Computed values

r2SCAN run on rhombohedral ordered YSe0.5S0.5 in R3m, no. 160 finished: theoretical density = 5.23 g/cc, E_compound − E_competing phases = 91 meV atom⁻¹, cohesive energy = 5.49 eV/atom, electronic density of states at the Fermi level N(EF) = 0.34 per eV per atom
r²SCAN+rVV10 run on orthorhombic tantalum nickel selenide finished: barrier height for layer gliding = 2.96 meV/Å², barrier height for layer gliding (at the higher-barrier gap where there are two) = 2.96 meV/Å²
r²SCAN+rVV10 run on triclinic Rb2PbO2 in P-1, no. 2 finished: theoretical density = 5.57 g/cc, E_compound − E_competing phases = -13 meV atom⁻¹, cohesive energy = 3.48 eV/atom
RPBE run on Sc2Zr in C2/m, (20-1) surface, slab: large finished: adsorption energy of atomic hydrogen at the GGA-RPBE level = -0.973 eV
r2SCAN run on triclinic Sr16Ru15O48 in P-1, no. 2 finished: theoretical density = 6.31 g/cc, E_compound − E_competing phases = 12 meV atom⁻¹, cohesive energy = 5.34 eV/atom, electronic density of states at the Fermi level N(EF) = 0.18 per eV per atom
r²SCAN+U run on monoclinic CaV4O8 in Cm, no. 8 finished: net magnetic moment μ = 0.00 Bohr magnetons per atom
r²SCAN+rVV10 run on MgCdZn2Se4 in I-4 finished: closest approach in energy of the next band to the lowest conduction band in the vicinity of the CBM = 1.39 eV, lightest principal electron mass = 0.15 m_e, electron effective mass in the heaviest direction = 0.16 m_e, energy separation between the CBM and the opposite-spin conduction band edge = 0.00 eV, energy separation to the next conduction band at the CBM = 1.46 eV, closest approach in energy of the top valence band to the next lower band around the VBM = 0.00 eV
r2SCAN run on tetragonal CaLa2S4 (calcium lanthanum sulfide) in I-42d, no. 122, (211) surface finished: surface energy γ = 0.73 J m-2